DFT results

zincblende CdS in F-43m, O_i defect | the study of a defect (r2SCAN, against HSE06's band edges) | defect formation energy for a midgap Fermi level, minimized over the allowed atomic chemical potentials: 2.05 eV | formation energy of the interstitial with the Fermi level at midgap, referenced to the pure element: 0.15 eV
monoclinic IrRh5Hf4(5 1 0) slab in C2/m | DFT (r2SCAN) | γ_surf: 2.1 J m⁻²